Calculated properties

* MgPu2Cl6 in C2/m: r²SCAN+rVV10 in-plane hole effective mass 7.7 m_0, mdh* 12 m_0, VB effective density of states at 300 K 1.1e+21 per cm³, energy separation to the next valence band of the same spin 0.00 eV